Computed values

Within ωB97X-D3(BJ), gaseous RhO(OH)2⁺ (triplet, cation of: dihydroxooxorhodium) (remark: a ground state's spin is unsure) is found to have a Hirshfeld charge of the rhodium atom of 1.04 e, a Hirshfeld atomic charge of the terminal O on the Rh centre of -0.06 e, a partial charge per OH ligand by Hirshfeld partitioning of 0.01 e, an unpaired spin population on rhodium from Hirshfeld analysis of 1.16, a Hirshfeld spin population of the monatomic O ligand on the central Rh of 0.79 and a Hirshfeld spin per OH ligand of 0.03. Within ωB97X-D3(BJ), gaseous RhH(CO)⁻ (doublet, anion of: carbonylhydridorhodium) is found to have a Hirshfeld charge of the rhodium atom of -0.30 e, a Hirshfeld charge of the hydrogen atom of -0.32 e, a Hirshfeld charge of the carbonyl ligand of -0.38 e, an unpaired spin population on rhodium from Hirshfeld analysis of 1.07, an unpaired spin population on hydrogen from Hirshfeld analysis of 0.00 and a sum of Hirshfeld spin populations on C and O of the carbonyl ligand of -0.07.